First-principles data

According to PET-MAD, on structures that it relaxed and DFT didn't, a (11-1)-oriented surface of Ca2Ir2Al [C2/c, No. 15] (remark: on (11−1), next to Ca and Ir) has a MLIP energy of adjacent coadsorbed H2 fragments (MLIP-relaxed structures) of -0.67 eV. According to PET-MAD, on structures that it relaxed and DFT didn't, a (010)-oriented surface of BaCoO2 [Cmcm, No. 63] (remark: on (010), next to Ba, Co and O) has a MLIP energy of adjacent coadsorbed H2 fragments (MLIP-relaxed structures) of 0.30 eV. According to PET-MAD, on structures that it relaxed and DFT didn't, the (111) surface of Nb3Cr3C [Fd-3m] (remark: on the Nb side of (111), next to Cr and Nb) has a MLIP energy of adjacent coadsorbed H2 fragments (MLIP-relaxed structures) of -1.95 eV. At the PET-MAD, on structures that it relaxed and DFT didn't level, a (010)-oriented surface of Lu2Ni2In [Cmmm, No. 65] (remark: on the Lu side of (010), next to Lu and Ni) shows a MLIP energy of adjacent coadsorbed H2 fragments (MLIP-relaxed structures) of -1.96 eV. According to PET-MAD, on structures that it relaxed and DFT didn't, the (110) surface of Co2FeSi [Fm-3m] (remark: on (110), next to Co and Fe) has a MLIP energy of adjacent coadsorbed H2 fragments (MLIP-relaxed structures) of -1.73 eV. At the PET-MAD, on structures that it relaxed and DFT didn't level, a (111)-oriented surface of L12 PdCu3 [Pm-3m, No. 221] (remark: on (111), next to Cu and Pd) shows a MLIP energy of adjacent coadsorbed H2 fragments (MLIP-relaxed structures) of -0.82 eV. According to PET-MAD, on structures that it relaxed and DFT didn't, a (0001)-oriented surface of Rh2AlGe2 [P-3m1, No. 164] (remark: on (0001), next to Rh) has a MLIP energy of adjacent coadsorbed H2 fragments (MLIP-relaxed structures) of -0.16 eV. According to PET-MAD, on structures that it relaxed and DFT didn't, a (110)-oriented surface of SrIrGa3 [Cmcm, No. 63] (remark: on (110), next to Ga and Ir) has a MLIP energy of adjacent coadsorbed H2 fragments (MLIP-relaxed structures) of -0.19 eV. According to PET-MAD, on structures that it relaxed and DFT didn't, a (110)-oriented surface of α-MoSi2 [I4/mmm, No. 139] (remark: on (110), next to Mo and Si) has a MLIP energy of adjacent coadsorbed H2 fragments (MLIP-relaxed structures) of -0.52 eV. According to PET-MAD, on structures that it relaxed and DFT didn't, a (0001)-oriented surface of LiCaNi2Ge2 [P-3m1, No. 164] (remark: on the Ca side of (0001), next to Ca and Ni) has a MLIP energy of adjacent coadsorbed H2 fragments (MLIP-relaxed structures) of -0.73 eV. At the PET-MAD, on structures that it relaxed and DFT didn't level, the (011) surface of La6CoPd2 [P21/c] (remark: on (011), next to La and Pd) shows a MLIP energy of adjacent coadsorbed H2 fragments (MLIP-relaxed structures) of -1.33 eV.